- MgRuB [Fddd]: RPBE RPBE-calculated ΔE_ads(H) − ΔE_ads(CO) 1.17 eV